Calculated properties

Task: estimate the HSE06 result for a complex of one oxygen vacancy and 2 fluorine atoms near the interface of orthorhombic-phase Hf0.5Zr0.5O2(100) on amorphous SiO2 (1.9 Å into the amorphous SiO2 from interface 1) (remark: one site in one model; shallow levels aren't counted).
Answer: stable charge across the gap of orthorhombic Hf0.5Zr0.5O2 0.00 e